AlCu₃ [P3̄m1], P = 2 GPa
functional: r²SCAN
density of electronic states g(E) within roughly 0.2 eV on either side of the Fermi level: 0.244 states/eV per atom
avg. Fermi velocity vF: 8.482 10⁵ m/s

Nb₂HfCN₂ [P3m1], +1.5% (0001) biaxial strain
functional: SevenNet-0 (machine-learned potential)
strain energy Es: 5.145 meV per atom
mean biaxial stress (tension positive): 4.823 GPa